DFT results

SevenNet-0 (machine-learned potential) run on Ni5Cu2Sn (I4/mmm) finished: isotropic shear modulus μ (Hill approximation) = 55.12 GPa, VRH-averaged elastic modulus E = 149.7 GPa, single-crystal elastic constant C11 = 229.8 GPa, single-crystal elastic constant C12 = 140.3 GPa, single-crystal elastic constant C13 = 157.7 GPa, single-crystal elastic constant C33 = 213.3 GPa
Stillinger-Weber (force field) run on Cd2Zn2S3Te (R3m) finished: isotropic shear modulus μ (Hill approximation) = 32.99 GPa, VRH-averaged elastic modulus E = 87.57 GPa, single-crystal elastic constant C11 = 146.2 GPa, single-crystal elastic constant C12 = 66.17 GPa, single-crystal elastic constant C13 = 55.33 GPa, single-crystal elastic constant C33 = 119.7 GPa